{"compound": "ordered BeGe₀.₅Si₀.₅As₂", "space_group": "I4̄, No. 82", "system": "B-for-Be substitution", "method": "a hydrogen-like model (on r2SCAN's band mass)", "remark": "a hydrogen-like estimate", "donor level below the CBM (HSE06) [eV]": 0.03, "HSE06 depth of the defect's deepest level from the nearer band edge [eV]": 0.03}
{"compound": "La2AlN3", "space_group": "C2/c", "system": "(10-1) surface", "method": "r2SCAN", "E_surf [J/m²]": 1.2}